DFT results

r2SCAN-D4//ωB97X-D3(BJ) run on reaction Zn(CF3)(g) → Zn(g) + CF3(g) (remark: not checked against measurements) finished: bond dissociation energy at 0 K = 0.76 eV
B2GP-PLYP-D3(BJ)//ωB97X-D3(BJ) run on gas-phase dissociation SiMe3(OtBu) → SiMe2(OtBu) + CH3 (remark: not checked against measurements) finished: bond dissociation energy at 0 K = 3.86 eV
ωB97M-V//ωB97X-D3(BJ) run on gas-phase dissociation SeEtF → SeF + C2H5 (remark: not checked against measurements) finished: bond dissociation energy at 0 K = 2.66 eV
PBE0-D3(BJ)//ωB97X-D3(BJ) run on gas-phase dissociation 1,4-C6H4(NH2)2 → C6H7N2 (SMILES [NH]c1ccc(N)cc1) + H, parent molecule: 1,4-diaminobenzene (remark: not checked against measurements) finished: bond dissociation energy at 0 K = 3.52 eV
r2SCAN-D4//ωB97X-D3(BJ) run on the gas-phase dissociation EtCHO → CH2CHO + CH3, parent molecule: propanal (remark: not checked against measurements) finished: bond dissociation energy at 0 K = 3.15 eV
CCSD(T)//ωB97X-D3(BJ) run on the gas-phase dissociation CFClBrI → CFClI + Br (remark: not checked against measurements) finished: bond dissociation energy at 0 K = 2.47 eV
PBE0-D3(BJ)//ωB97X-D3(BJ) run on removal of one chlorine atom from an isolated AlCl2(NH3) molecule to leave AlCl(NH3) (remark: not checked against measurements) finished: bond dissociation energy at 0 K = 3.80 eV
r2SCAN-D4//ωB97X-D3(BJ) run on removal of one chlorine atom from an isolated IrCl3(OH) molecule to leave IrCl2(OH) (remark: not checked against measurements; a ground state's spin is unsure) finished: bond dissociation energy at 0 K = 2.87 eV
PBE0-D3(BJ)//ωB97X-D3(BJ) run on gas-phase dissociation Hdmap → (CH3)2NCH2CHCH3 + OH, parent molecule: 1-dimethylamino-2-propanol (remark: not checked against measurements) finished: bond dissociation energy at 0 K = 3.97 eV
r2SCAN-D4//ωB97X-D3(BJ) run on the gas-phase dissociation CClBr2 → CClBr + Br (remark: not checked against measurements) finished: bond dissociation energy at 0 K = 2.46 eV
CCSD(T)//ωB97X-D3(BJ) run on gas-phase SrS homolysis to Sr and S (remark: not checked against measurements) finished: bond dissociation energy at 0 K = 3.31 eV
ωB97M-V//ωB97X-D3(BJ) run on gas-phase dissociation Ru(allyl)I → Ru(allyl) + I (remark: not checked against measurements) finished: bond dissociation energy at 0 K = 2.88 eV
PBE0-D3(BJ)//ωB97X-D3(BJ) run on removal of one fluorine atom from an isolated TiF3Cl molecule to leave TiF2Cl (remark: not checked against measurements) finished: bond dissociation energy at 0 K = 5.47 eV
PBE0-D3(BJ)//ωB97X-D3(BJ) run on the gas-phase dissociation InMe2(NiPr2) → InMe2 + NiPr2 (remark: not checked against measurements) finished: bond dissociation energy at 0 K = 2.51 eV
B2GP-PLYP-D3(BJ)//ωB97X-D3(BJ) run on gas-phase dissociation Ti(NMe2)2(OH) → Ti(NMe2)(OH) + NMe2 (remark: not checked against measurements) finished: bond dissociation energy at 0 K = 3.62 eV
PBE0-D3(BJ)//ωB97X-D3(BJ) run on the gas-phase dissociation GeCl(NMe2) → GeCl + NMe2 (remark: not checked against measurements) finished: bond dissociation energy at 0 K = 3.22 eV